First-principles data

We ran r2SCAN on SnSSe (I2_12_12_1, #24) (constrained to the GeSSe lattice) and found that its theoretical minimum vertical band gap is 1.848 eV.

We ran r2SCAN on Sc3TiCu4 (P4/mmm) and found that its E_form is -0.23 eV/atom.